RuWNbTa (space group P4mm)
functional: DFT-r2SCAN
phonon-limited basal-plane resistivity at 300 K: 12.65 micro-ohm cm
c-axis resistivity due to electron-phonon scattering at 300 K: 14.58 micro-ohm cm
e-ph coupling constant: 0.237
electronic mean free path ℓ at 300 K: 17.01 nm

AuInSb (space group P4/nmm)
functional: DFT-r2SCAN
phonon-limited basal-plane resistivity at 300 K: 16.78 micro-ohm cm
c-axis resistivity due to electron-phonon scattering at 300 K: 20.40 micro-ohm cm
e-ph coupling constant: 0.593
electronic mean free path ℓ at 300 K: 8.177 nm

Ti5C2N3 (space group P-6m2)
functional: DFT-PBEsol
remark: doubtful
phonon-limited basal-plane resistivity at 300 K: 108.1 micro-ohm cm
c-axis resistivity due to electron-phonon scattering at 300 K: 111.0 micro-ohm cm
e-ph coupling constant: 1.332
electronic mean free path ℓ at 300 K: 1.155 nm

Pd5Al (space group P4/mmm)
functional: DFT-r2SCAN
phonon-limited basal-plane resistivity at 300 K: 9.940 micro-ohm cm
c-axis resistivity due to electron-phonon scattering at 300 K: 13.53 micro-ohm cm
e-ph coupling constant: 0.359
electronic mean free path ℓ at 300 K: 12.27 nm

Zr4CN2 (space group I4/mmm)
functional: DFT-PBEsol
phonon-limited basal-plane resistivity at 300 K: 33.72 micro-ohm cm
c-axis resistivity due to electron-phonon scattering at 300 K: 32.84 micro-ohm cm
e-ph coupling constant: 0.575
electronic mean free path ℓ at 300 K: 3.814 nm

RuCoNiAl3 (space group P4mm), -2% biaxial strain in the (001) plane
functional: DFT-PBEsol
phonon-limited basal-plane resistivity at 300 K: 8.827 micro-ohm cm
c-axis resistivity due to electron-phonon scattering at 300 K: 10.22 micro-ohm cm
e-ph coupling constant: 0.137
electronic mean free path ℓ at 300 K: 22.10 nm

fcc Pt, ε = +3% along [111], all other strain components zero
functional: DFT-PBEsol
phonon-limited basal-plane resistivity at 300 K: 8.983 micro-ohm cm
c-axis resistivity due to electron-phonon scattering at 300 K: 10.40 micro-ohm cm
e-ph coupling constant: 0.613
electronic mean free path ℓ at 300 K: 5.164 nm
expt.: unstrained Pt (Fm-3m): resistivity = 9.81 μΩ cm (273 K, bulk metal), electron–phonon coupling constant = 0.6 (empirical, from tunnelling, Tc and specific heat); unstrained Pt (face-centered cubic, Fm-3m): resistivity = 10.6 μΩ cm

Zn6Ta2Sc (space group P6/mmm)
functional: DFT-PBEsol
remark: doubtful: differences from other cells or methods may come from unequal k-meshes, smearings or other settings
phonon-limited basal-plane resistivity at 300 K: 68.09 micro-ohm cm
c-axis resistivity due to electron-phonon scattering at 300 K: 44.25 micro-ohm cm
e-ph coupling constant: 0.630
electronic mean free path ℓ at 300 K: 3.063 nm

Zr2AlO (space group P63/mmc)
functional: DFT-r2SCAN
phonon-limited basal-plane resistivity at 300 K: 60.89 micro-ohm cm
c-axis resistivity due to electron-phonon scattering at 300 K: 91.25 micro-ohm cm
e-ph coupling constant: 0.590
electronic mean free path ℓ at 300 K: 2.881 nm

WHfN (space group P31m)
functional: DFT-r2SCAN
phonon-limited basal-plane resistivity at 300 K: 55.78 micro-ohm cm
c-axis resistivity due to electron-phonon scattering at 300 K: 25.58 micro-ohm cm
e-ph coupling constant: 0.406
electronic mean free path ℓ at 300 K: 5.153 nm

Sn2Cu (space group R-3m), constrained to the AuSn2 lattice
functional: DFT-PBEsol
phonon-limited basal-plane resistivity at 300 K: 13.71 micro-ohm cm
c-axis resistivity due to electron-phonon scattering at 300 K: 18.30 micro-ohm cm
e-ph coupling constant: 0.844
electronic mean free path ℓ at 300 K: 6.127 nm

CaRuNiSi2 (space group I-4m2), on the lattice of CaRuPtSi2
functional: DFT-r2SCAN
phonon-limited basal-plane resistivity at 300 K: 17.34 micro-ohm cm
c-axis resistivity due to electron-phonon scattering at 300 K: 15.67 micro-ohm cm
e-ph coupling constant: 0.254
electronic mean free path ℓ at 300 K: 9.436 nm

InCuNi2 (space group I4/mmm)
functional: DFT-r2SCAN
phonon-limited basal-plane resistivity at 300 K: 6.258 micro-ohm cm
c-axis resistivity due to electron-phonon scattering at 300 K: 2.938 micro-ohm cm
e-ph coupling constant: 0.134
electronic mean free path ℓ at 300 K: 23.19 nm

CuIrBa2 (space group R3m)
functional: DFT-r2SCAN
remark: doubtful
phonon-limited basal-plane resistivity at 300 K: 27.69 micro-ohm cm
c-axis resistivity due to electron-phonon scattering at 300 K: 15.32 micro-ohm cm
e-ph coupling constant: 0.091
electronic mean free path ℓ at 300 K: 28.21 nm

IrPtCu2 (space group P4mm), on the lattice of IrNiCu2
functional: DFT-r2SCAN
phonon-limited basal-plane resistivity at 300 K: 8.840 micro-ohm cm
c-axis resistivity due to electron-phonon scattering at 300 K: 13.15 micro-ohm cm
e-ph coupling constant: 0.327
electronic mean free path ℓ at 300 K: 8.814 nm

Zn3NiIr2Ti3 (space group P-62m), constrained to the Ti3Ir2NiAl3 lattice
functional: DFT-PBEsol
phonon-limited basal-plane resistivity at 300 K: 125.0 micro-ohm cm
c-axis resistivity due to electron-phonon scattering at 300 K: 92.88 micro-ohm cm
e-ph coupling constant: 0.506
electronic mean free path ℓ at 300 K: 2.576 nm

Ti2Hf (space group P6/mmm), constrained to the HfZr2 lattice
functional: DFT-r2SCAN
remark: doubtful
phonon-limited basal-plane resistivity at 300 K: 110.5 micro-ohm cm
c-axis resistivity due to electron-phonon scattering at 300 K: 128.5 micro-ohm cm
e-ph coupling constant: 0.295
electronic mean free path ℓ at 300 K: 3.913 nm

D022 Al3Nb
functional: DFT-r2SCAN
remark: doubtful
phonon-limited basal-plane resistivity at 300 K: 25.70 micro-ohm cm
c-axis resistivity due to electron-phonon scattering at 300 K: 21.21 micro-ohm cm
e-ph coupling constant: 0.081
electronic mean free path ℓ at 300 K: 45.08 nm

AgAu3 (space group P-6m2)
functional: DFT-r2SCAN
phonon-limited basal-plane resistivity at 300 K: 2.921 micro-ohm cm
c-axis resistivity due to electron-phonon scattering at 300 K: 4.960 micro-ohm cm
e-ph coupling constant: 0.226
electronic mean free path ℓ at 300 K: 27.35 nm

NiLa2Si (space group R3m)
functional: DFT-r2SCAN
phonon-limited basal-plane resistivity at 300 K: 118.0 micro-ohm cm
c-axis resistivity due to electron-phonon scattering at 300 K: 140.3 micro-ohm cm
e-ph coupling constant: 0.633
electronic mean free path ℓ at 300 K: 2.283 nm

Ru2MoW (space group P4/mmm)
functional: DFT-r2SCAN
remark: doubtful
phonon-limited basal-plane resistivity at 300 K: 15.53 micro-ohm cm
c-axis resistivity due to electron-phonon scattering at 300 K: 20.57 micro-ohm cm
e-ph coupling constant: 1.127
electronic mean free path ℓ at 300 K: 3.518 nm

Cu2La2GeSi (space group P4mm), constrained to the La2Ru2GeSi lattice
functional: DFT-r2SCAN
phonon-limited basal-plane resistivity at 300 K: 41.91 micro-ohm cm
c-axis resistivity due to electron-phonon scattering at 300 K: 210.4 micro-ohm cm
e-ph coupling constant: 0.234
electronic mean free path ℓ at 300 K: 8.854 nm

Hf4AuSiC2 (space group P-6m2), on the lattice of Ta4AuSiC2
functional: DFT-PBEsol
phonon-limited basal-plane resistivity at 300 K: 20.75 micro-ohm cm
c-axis resistivity due to electron-phonon scattering at 300 K: 60.16 micro-ohm cm
e-ph coupling constant: 0.364
electronic mean free path ℓ at 300 K: 7.123 nm

Zn2Ag4La (space group I4/mmm)
functional: DFT-r2SCAN
phonon-limited basal-plane resistivity at 300 K: 26.70 micro-ohm cm
c-axis resistivity due to electron-phonon scattering at 300 K: 20.40 micro-ohm cm
e-ph coupling constant: 0.528
electronic mean free path ℓ at 300 K: 5.897 nm